DFT results

At the r²SCAN level, non-polar orthorhombic (Pbcn) HfO2 with Al on 6.25% of the cation sites and compensating vacancies on 1.56% of the O sites (clamped to the polar phase's (001) plane at -3% biaxial strain, in its own lowest orientation, one quasi-random Hf30Al2O63 cell) (remark: not checked against measurements) shows an energy relative to the polar orthorhombic Pca2_1 film of -53.6 meV per formula unit.